Computed values

PBEsol on r2SCAN+rVV10 geometries gives a free-standing (001) film of 6 cation layers cut from monoclinic (P21/c) Hf0.5Zr0.5O2 (Hf and Zr in alternate planes, with 2 × (O replaced by 2 F) on each face per 27 Å² cell) (remark: not checked against measurements) an E_surf (mean of both faces, relative to the crystal and free HF and H2O at 0 K) of -0.91 J/m^2, a relative energy (references: monoclinic P21/c bulk, free HF and free H₂O, 0 K) of -251.1 meV per cation, a ΔE_bulk of the parent phase relative to the m-phase (P21/c) of 0.1 meV per cation, a surface reaction energy for HF on the bare film, per O swapped for 2 F with H₂O eliminated (negative if downhill) of -2.098 eV and an unsigned vacuum potential jump ΔV_vac between opposite faces of 0.01 eV.

rev-vdW-DF2 gives a (101)-oriented SiTi surface (Pnma) (outer planes as cut: Ti/TiSi/Si/Si at depths of 0.0/1.0/1.4/2.2 Å, axes: 6.5 × 3.6 × 5.0 Å) (remark: not checked against measurements) an E_surf of 2.51 J/m^2.

optB88-vdW//rev-vdW-DF2 gives a (11-21)-oriented Al₃Ni₂ surface (P-3m1) (outer planes as cut: Al/Ni/Al/Al at depths of 0.0/0.3/0.7/1.2 Å, axes: 4.0 × 4.0 × 4.9 Å) (remark: not checked against measurements) an E_surf (at mid-range chemical potentials) of 1.88 J/m^2.

r2SCAN+rVV10 gives a free-standing (0001) film of 6 cation layers cut from α (corundum, R-3c) Al2O3 (indexed on a 4.8 × 4.8 × 13.0 Å cell, bare) (remark: not checked against measurements) an E_surf (mean of both faces) of 2.15 J/m^2, an energy relative to the bulk α (corundum, R-3c) phase of 436.9 meV per cation and an unsigned vacuum potential jump ΔV_vac between opposite faces of 0.01 eV.

r2SCAN on r2SCAN+rVV10 geometries predicts that a free-standing (-111) film of 6 cation layers cut from monoclinic (P21/c) HfO2 (bare) (remark: not checked against measurements) has an E_surf (mean of both faces) of 1.26 J/m^2, a ΔE vs. bulk monoclinic (P21/c) of 286.0 meV per cation and an unsigned vacuum potential jump ΔV_vac between opposite faces of 0.00 eV.

HSE06 on r2SCAN+rVV10 geometries gives a freestanding ZrO₂ membrane with (101) faces and 4 cation layers, derived from the polar oIII polymorph (Pca2_1) (polar axis [001], positive face: F⁻ added, negative face: O → F, 1 each per 37 Å²) (remark: not checked against measurements) an E_surf (mean of both faces, relative to the crystal and free HF and H2O at 0 K) of 0.89 J/m^2, a relative energy (references: monoclinic P21/c bulk, free HF and free H₂O, 0 K) of 578.9 meV per cation, a ΔE_bulk of the parent phase relative to the m-phase (P21/c) of 62.7 meV per cation, a reaction energy per pair of surface charges added to the bare film, consuming HF and releasing H₂O (negative = favorable) of -3.359 eV, a ΔE_vac (P+ surface minus P− surface) of -0.70 eV and a Δ(E_vac − E_VBM) relative to the bare film (bulk VBM, mean of the two faces) of 1.23 eV.

r2SCAN on r2SCAN+rVV10 geometries predicts that a freestanding anatase-phase (I41/amd) TiO₂ nanosheet with (101) faces and 6 cation layers (no adsorbates) (remark: not checked against measurements) has an E_surf (mean of both faces) of 0.68 J/m^2 and an unsigned vacuum potential jump ΔV_vac between opposite faces of 0.02 eV.

r2SCAN+rVV10 gives the 4-cation-layer rutile (P42/mnm) SnO₂(110) slab in vacuum (2×1 cell, with 2 × (O replaced by 2 F) on each face per 43 Å² cell) (remark: not checked against measurements) an E_surf (mean of both faces, relative to the crystal and free HF and H2O at 0 K) of 0.05 J/m^2, an energy relative to the bulk rutile (P42/mnm) phase and free HF and H2O at 0 K of 18.0 meV per cation, a surface reaction energy for HF on the bare film, per O swapped for 2 F with H₂O eliminated (negative if downhill) of -1.961 eV, an unsigned vacuum potential jump ΔV_vac between opposite faces of 0.00 eV and a Δ(E_vac − E_VBM) relative to the bare film (bulk VBM, mean of the two faces) of 1.56 eV.

r2SCAN on r2SCAN+rVV10 geometries predicts that an isolated ZnO(0001) slab of 4 cation planes built from the P6_3mc wurtzite phase (2×2 in-plane cell, positive termination decorated with F⁻ and negative termination with H⁺, 2 of each per 36 Å²) (remark: not checked against measurements) has an E_surf (mean of both faces, relative to the crystal and free HF at 0 K) of 0.32 J/m^2 and a formation energy from bulk wurtzite (P63mc) and free HF molecules at 0 K of 89.5 meV per cation.

RPBE//rev-vdW-DF2 gives a (001)-oriented Al₃V surface (I4/mmm) (outer planes as cut: AlV/Al2/AlV/Al2 at depths of 0.0/2.1/4.1/6.2 Å, axes: 3.8 × 3.8 × 8.3 Å) (remark: not checked against measurements) an E_surf (at mid-range chemical potentials) of 2.06 J/m^2.

LDA on r2SCAN+rVV10 geometries gives a free-standing (10-11) film of 6 cation layers cut from hexagonal (P-3m1) La2O3 (indexed on a 3.9 × 3.9 × 6.1 Å cell, bare) (remark: not checked against measurements) an E_surf (mean of both faces) of 1.32 J/m^2, an energy relative to the bulk hexagonal (P-3m1) phase of 374.6 meV per cation and an unsigned vacuum potential jump ΔV_vac between opposite faces of 0.01 eV.

PBEsol on r2SCAN+rVV10 geometries gives C2/m β-Ga₂O₃ as a free-standing (001) film of 6 cation layers (lattice allowed to relax in the film plane, areas evaluated as cut, nothing adsorbed, axes of the 12.2 × 3.0 × 5.8 Å cell) (remark: not checked against measurements) an E_surf (mean of both faces) of 1.41 J/m^2, an energy relative to the bulk β (C2/m) phase of 272.6 meV per cation and an unsigned vacuum potential jump ΔV_vac between opposite faces of 0.00 eV.

RPBE//rev-vdW-DF2 predicts that a (111)-oriented Si₂Zr surface (Cmcm) (outer planes as cut: Zr/Zr/Si/Si2 at depths of 0.0/0.7/0.9/1.7 Å, axes: 3.7 × 14.8 × 3.7 Å) (remark: not checked against measurements) has an E_surf (at mid-range chemical potentials) of 2.09 J/m^2.

RPBE on rescaled PBEsol geometries gives a (110)-oriented NiSi₂ surface (fluorite structure, unreconstructed, terrace ending in a whole Si-Ni-Si layer, vicinal to (111), third lowest-energy edge termination in PBEsol at midway chemical potentials, whose least coordinated atom is Si with 3 neighbours, with 1 more Si atom per period than the crystal and its terraces would have) (remark: not checked against measurements) an E_surf (chemical potentials midway between the pure elements' limits) of 1.74 J/m^2.